When an iridium oxide/β-Ga$_2$O$_3$ (100) stack is calculated with r2SCAN meta-GGA, the interfacial energy per unit area (γ$_{int}$) is 1.56 J/m^2. We ran r2SCAN+rVV10 with HSE06 band edges on beryllium aluminate (100) with a rhodium (111) overlayer and found that its Schottky barrier height for electrons is 5.50 eV. We ran dielectric-dependent PBE0 on amorphous Y0.9Al0.1O1.5 on GaAs (remark: a learned potential made the glass; this method failed its lab check) and found that its calculated insulator band gap is 5.843 eV. We ran r2SCAN with HSE06 band edges on Tl on AlAs(110) (remark: this method failed a lab check: a barrier's change between two contacts on one III–V crystal; this method failed a lab check: a barrier's change between two nitrides or other such compounds on Si or Ge) and found that its Schottky barrier height for electrons is 0.95 eV and its Schottky barrier height for holes is 1.05 eV. We ran r2SCAN+rVV10 with HSE06 band edges on tetragonal pentaniobium trisilicide (110) on a cubic indium phosphide (110) substrate (remark: this method failed a lab check: a barrier's change between two metals on one substrate) and found that its Schottky barrier height for electrons is 0.62 eV and its Schottky barrier height for holes is 0.76 eV. We ran r2SCAN meta-GGA on the BaHf/a-HfO$_2$ interface (remark: a learned potential made the glass) and found that its workfunction of the detached gate metal is 2.456 eV and its unrelaxed work of separation is 2.405 J/m^2. We ran r2SCAN+rVV10 on P63/mmc V2AlC(0001) on P3221 SiO2(01-11) and found that its shortest distance across the interface is 1.95 Å and its interfacial dipole shift is 1.31 eV. We ran r2SCAN+rVV10 with HSE06 band edges on F-43m GaP(110) on C2/m Lu2Si2O7(110) and found that its barrier height for holes going from GaP to Lu$_2$Si$_2$O$_7$ is 3.39 eV and its barrier height for electrons going from Lu$_2$Si$_2$O$_7$ to GaP is -1.12 eV. We ran r2SCAN with HSE06 band edges on largely disordered Zn on amorphous ZrO2 with 4.5 O/nm² between them (remark: a learned potential made the glass; doubtful) and found that its Schottky barrier height for holes is 3.568 eV. We ran r2SCAN with HSE06 band edges on a TaNi$_2$/gallium nitride (000-1) stack (remark: this method failed its lab check) and found that its Schottky barrier height for electrons is 0.95 eV and its Schottky barrier height for holes is 2.21 eV. When an orthorhombic calcium sulfate (100)/trigonal tellurium (10-10) junction is calculated with r2SCAN+rVV10 with HSE06 band edges, the barrier height for holes going from CaSO$_4$ to Te is -3.90 eV and the barrier height for electrons going from Te to CaSO$_4$ is 3.91 eV. We ran r2SCAN+rVV10 on R-3m LiPb(10-11) on P42/mnm MgF2(100) and found that its shortest distance across the interface is 1.86 Å and its interfacial dipole shift is -0.53 eV. When 1L-MoSi$_2$N$_4$/1L-ZrSeS is calculated with HSE06 with r2SCAN's spin-orbit shift, the calculated energy gap of ZrSeS is 1.376 eV and the calculated energy gap of MoSi$_2$N$_4$ is 2.396 eV. When the Be$_3$Cu/a-HfO$_2$ interface is calculated with r2SCAN meta-GGA (remark: a learned potential made the glass), the workfunction of the detached gate metal is 4.152 eV and the unrelaxed work of separation is 3.104 J/m^2. When the crystalline vanadium nitride/a-HfO$_2$ interface is calculated with r2SCAN with HSE06 band edges (remark: a learned potential made the glass; doubtful), the Schottky barrier height for holes is 3.979 eV. We ran r2SCAN with HSE06 band edges on a palladium/Ga$_2$AsSb (001) stack (remark: this method failed a lab check: a barrier's change between two contacts on one III–V crystal; this method failed a lab check: a barrier's change between two nitrides or other such compounds on Si or Ge) and found that its Schottky barrier height for electrons is 0.22 eV and its Schottky barrier height for holes is 0.19 eV.